First-principles data

| crystal | space group | system | method | Seebeck coefficient α for a doping density of 1e+18/cm³ at 600 K [μV K⁻¹] | Seebeck coefficient α for a doping density of 1e+19/cm³ at 600 K [μV K⁻¹] | Seebeck coefficient α for a doping density of 1e+20/cm³ at 600 K [μV K⁻¹] | Seebeck coefficient α for a doping density of 1e+21/cm³ at 600 K [μV K⁻¹] |
|---|---|---|---|---|---|---|---|
| beta-Si3N4 | P6_3/m | p-type carriers | r2SCAN + spin-orbit coupling | 661 | 463 | 269 | 114 |